Computed values

* SrCaZnN$_2$ in #63: optB88-vdW (remark: doubtful: it includes the strain energy of another functional's geometry) excess enthalpy over a mechanical mixture of I4/mmm Ca$_2$ZnN$_2$ and I4/mmm Sr$_2$ZnN$_2$ 26.54 meV/atom